HSE06 (on a learned potential's structures, which DFT didn't relax again where its forces were small, with any size correction from that potential's own relaxations, and in HSE06's lattice) predicts that the calcium niobium oxide Ca₄Nb₂O₉ (space group P2₁/c) has a migration barrier for interstitial Cu along the easiest path, by HSE06 of 0.677 eV.
a search for hops corrected in HSE06 (with a learned potential, which alone relaxed some or all structures) predicts that CdSiN₂ (space group Pna2₁) (remark: here with no correction for the supercell's size) has a migration barrier for interstitial Cu along the easiest path, by HSE06 of 0.721 eV.
a search for hops corrected in HSE06 (with a learned potential, which alone relaxed some or all structures) predicts that alpha-diiron trioxide (space group R3̄c) (remark: here with no correction for the supercell's size) has a migration barrier for interstitial Cu along the easiest path, by HSE06 of 1.544 eV.
a search for hops corrected in HSE06 (with a learned potential, which alone relaxed some or all structures) gives the scandium hafnium nitride Sc₃Hf₅N₈ (space group R3̄m) (ion: Cu, by: interstitial, directions: 1) (remark: here with no correction for the supercell's size) a migration barrier for interstitial Cu along the easiest path, by HSE06 of 1.55 eV.
HSE06 (on a learned potential's structures, which DFT didn't relax again where its forces were small, with any size correction from that potential's own relaxations, and in HSE06's lattice) gives V₂SiO₅ (space group P1̄) (ion: Cu, by: interstitial, directions: 1) a migration barrier for interstitial Cu along the easiest path, by HSE06 of 1.158 eV.
a search for hops corrected in HSE06 (with a learned potential, which alone relaxed some or all structures) predicts that Pb2HfZrO6 (space group Cm) (remark: here with no correction for the supercell's size) has a migration barrier for interstitial Cu along the easiest path, by HSE06 of 1.175 eV.
a search for hops corrected in HSE06 (with a learned potential, which alone relaxed some or all structures) predicts that the lanthanum molybdenum oxide La₃MoO₆ (space group R3̄) has a migration barrier for interstitial Cu along the easiest path, by HSE06 of 1.129 eV.
HSE06 (on a learned potential's structures, which DFT didn't relax again where its forces were small, with any size correction from that potential's own relaxations, and in HSE06's lattice) gives rock-salt burnt lime a migration barrier for interstitial Cu along the easiest path, by HSE06 of 0.13 eV.